PBEsol run on SrMgInAl₂ [Imm2], neutral Al-on-Mg antisite defect (AlMg), 25-atom simulation cell finished: density of states within about 0.4 eV of the Fermi level = 0.293 states/eV per atom
mBEEF run on Zr2Ir6B [Fm-3m] finished: density of states within about 0.4 eV of the Fermi level = 0.351 states/eV per atom
PBEsol run on LaY₂BiTe₂ [C2/m] finished: density of states within about 0.4 eV of the Fermi level = 0.534 states/eV per atom, shear modulus (Hill average) = 28.56 GPa, Young's modulus (Hill average) = 74.39 GPa, energy of mixing from Y3BiTe2 and La3BiTe2 in the Immm structure = 10.41 meV/atom, Poisson's ratio (Hill average) = 0.302, longitudinal speed of sound in a polycrystal = 3.769 km/s
optB88-vdW run on SrMoNiP₂ [I4̄m2], neutral interstitial C (Cᵢ), 25-atom simulation cell finished: density of states within about 0.4 eV of the Fermi level = 0.469 states/eV per atom
r2SCAN run on MnZn₁₁Ga [Cm] finished: density of states within about 0.4 eV of the Fermi level = 0.323 states/eV per atom, spin polarisation near the Fermi level = -22.89 %, largest spin moment on one atom = 3.258 μB
HISS run on Sr₂Cu₄GaSn₃ [P4̄m2], neutral Ga-on-Sn antisite defect (GaSn) (4-fold site), 30-atom simulation cell finished: density of states within about 0.4 eV of the Fermi level = 0.349 states/eV per atom
HSE06 run on Mg₅AgZn₂ [Fmmm], Al-for-Zn substitution (AlZn), 1/8 substitution finished: density of states within about 0.4 eV of the Fermi level = 0.290 states/eV per atom
BEEF-vdW run on V₂Cu [Fmmm] finished: density of states within about 0.4 eV of the Fermi level = 0.953 states/eV per atom
WC run on WSi2 [Cmcm] finished: density of states within about 0.4 eV of the Fermi level = 0.361 states/eV per atom
PBEsol run on MgScRhIn₃ [Pmma], La-for-Sc substitution (LaSc), 1/4 substitution finished: density of states within about 0.4 eV of the Fermi level = 0.374 states/eV per atom
HSE06 run on LaAg5Zn7 [C2], neutral Zn vacancy (next to 4 Ag, 2 La and 6 Zn), 26-atom cell finished: density of states within about 0.4 eV of the Fermi level = 0.323 states/eV per atom
vdW-DF run on TiNb2C2 [C2/c], Zr substituting for Ti, 1 in 6 finished: density of states within about 0.4 eV of the Fermi level = 0.521 states/eV per atom